Simulation summary

[r2SCAN+D3] K3Bi3O8 (Pm, No. 6): crystallographic density Dx = 6.30 g/cm^3, ΔE vs. competing phases = 23 meV atom⁻¹
[r2SCAN+rVV10] CuZrNb2Se6 (P63/mcm): crystallographic density Dx = 6.54 g/cm^3, ΔE vs. competing phases = 75 meV atom⁻¹, atomization energy per atom = 5.00 eV/atom, density of states at the Fermi energy = 0.39 per eV per atom
[rev-vdW-DF2] NaNbOBr4 (P1, No. 1): crystallographic density Dx = 3.99 g/cm^3, ΔE vs. competing phases = 26 meV atom⁻¹
[r2SCAN+U] K2MoTcO6 (Fm-3m): crystallographic density Dx = 5.11 g/cm^3, ΔE vs. competing phases = 45 meV atom⁻¹, density of states at the Fermi energy = 0.10 per eV per atom
[r²SCAN] Ba3Tm2O6 (R3, No. 146): crystallographic density Dx = 6.55 g/cm^3
[PBE] Ni5Al3Si2 (P4/mmm, No. 123): crystallographic density Dx = 6.09 g/cm^3, ΔE vs. competing phases = 42 meV atom⁻¹, atomization energy per atom = 4.87 eV/atom, density of states at the Fermi energy = 0.32 per eV per atom
[r2SCAN+U] K2CoO3 (Imm2): crystallographic density Dx = 2.91 g/cm^3, ΔE vs. competing phases = 122 meV atom⁻¹
[r²SCAN] AgSr2CuO4 (P4/mmm): crystallographic density Dx = 6.10 g/cm^3, atomization energy per atom = 4.53 eV/atom, density of states at the Fermi energy = 0.15 per eV per atom
[r2SCAN+U] La4Co3O10 (Fmm2, No. 42): crystallographic density Dx = 7.12 g/cm^3, ΔE vs. competing phases = 23 meV atom⁻¹, density of states at the Fermi energy = 0.06 per eV per atom
[PBE] Ti3TlN (Pm-3m): crystallographic density Dx = 8.05 g/cm^3, ΔE vs. competing phases = 40 meV atom⁻¹, atomization energy per atom = 5.38 eV/atom, density of states at the Fermi energy = 0.82 per eV per atom
[r²SCAN] LiAuSe2 (C2/m, No. 12): crystallographic density Dx = 6.72 g/cm^3, ΔE vs. competing phases = 27 meV atom⁻¹, atomization energy per atom = 3.09 eV/atom, density of states at the Fermi energy = 0.10 per eV per atom
[r²SCAN] NbRu3B (Pm-3m, No. 221), treated as non-magnetic: crystallographic density Dx = 10.19 g/cm^3, atomization energy per atom = 6.60 eV/atom, density of states at the Fermi energy = 0.28 per eV per atom
[r²SCAN] ErPdB4 (Imma, No. 74): crystallographic density Dx = 8.08 g/cm^3, density of states at the Fermi energy = 0.196 per eV per atom
[r2SCANh] CsAuCd (Imm2, No. 44): crystallographic density Dx = 7.41 g/cm^3
[r²SCAN] Ca2PdH4 (Imm2, No. 44): crystallographic density Dx = 3.34 g/cm^3, ΔE vs. competing phases = 67 meV atom⁻¹, atomization energy per atom = 3.09 eV/atom
[r²SCAN] smithsonite (ZnCO3): crystallographic density Dx = 4.46 g/cm^3, atomization energy per atom = 5.10 eV/atom [measured: density 4.44 g/cm³ (trigonal, 298 K)]
[r²SCAN] Pa2InC (P6_3/mmc, No. 194): crystallographic density Dx = 11.58 g/cm^3, ΔE vs. competing phases = 37 meV atom⁻¹, atomization energy per atom = 6.03 eV/atom, density of states at the Fermi energy = 1.11 per eV per atom
[r2SCAN+U+rVV10] MnO(OH) (P2_1, No. 4): crystallographic density Dx = 4.41 g/cm^3 [measured: MnO(OH) (manganite (γ), P21/c): density 4.3 g/cm³]
[r²SCAN] BaCo3O6 (P6_3/m, No. 176): crystallographic density Dx = 5.36 g/cm^3, atomization energy per atom = 5.04 eV/atom
[r2SCAN+rVV10] Pd2I5Br (C2): crystallographic density Dx = 6.08 g/cm^3, ΔE vs. competing phases = 21 meV atom⁻¹, atomization energy per atom = 2.42 eV/atom
[r²SCAN] KMnCrSe2 (Cccm, No. 66): crystallographic density Dx = 4.24 g/cm^3, ΔE vs. competing phases = 40 meV atom⁻¹, atomization energy per atom = 3.50 eV/atom
[r2SCAN+U] Sr2MnWO6 (I4/m, No. 87): crystallographic density Dx = 6.55 g/cm^3, ΔE vs. competing phases = -38 meV atom⁻¹ [measured: Sr2MnWO6 (cubic, (NH4)3FeF6 type, Fm-3m): density 6.59 g/cm³ (calculated from lattice constant)]
[PBE] Sr2Cu3O4Cl2 (I4/mmm): crystallographic density Dx = 4.20 g/cm^3, ΔE vs. competing phases = 16 meV atom⁻¹, atomization energy per atom = 4.17 eV/atom, density of states at the Fermi energy = 0.23 per eV per atom
[r2SCAN+U] CrTcF6 (R-3): crystallographic density Dx = 4.43 g/cm^3, ΔE vs. competing phases = 40 meV atom⁻¹, density of states at the Fermi energy = 0.06 per eV per atom